crystal, system, functional, remark, "work function change upon coating (vacuum level shift, no band bending) [eV]"
clean monoclinic ZrO2(001), "ordered monolayer of the sulfonic acid C4H10O3S (R-SO3H → RSO3* + H*, R = butyl, H* on a surface anion), surface density 2.48 molecules per nm², 2 in each cell", BEEF-vdW on rev-vdW-DF2 geometries, this kind of calculation missed its lab check; such changes were mostly too negative; the surface may rebuild to a lower form; includes a rearrangement of the surface, -0.93
4H-SiC(0001) slab whose top Si atoms each carry one OH, "ordered monolayer of the aminosilane C8H21NSi (O-H* + R-SiMe2(NMe2) → O-SiMe2R* + HNMe2, R = butyl), surface density 2.44 molecules per nm², 1 in each cell", BEEF-vdW on rev-vdW-DF2 geometries, "this kind of calculation missed its lab check; on the hexagonally stacked one of this polytype's two terraces; such changes were mostly too negative; the uncoated slab has two close forms, which differ in work function", -0.24